AsCdGe2P3Zn in P1 | HSE06 | computed minimum direct energy gap 1.598 eV | harmonic average of the effective mass of holes over crystal directions 0.229 m0
GeSiC2 in P-4m2 | HSE06 | computed minimum direct energy gap 2.660 eV
ScAlB2N4 in Pm | HSE06 | computed minimum direct energy gap 3.576 eV
C2HfSi in P6_3mc | MS-PBEl | computed minimum direct energy gap 1.284 eV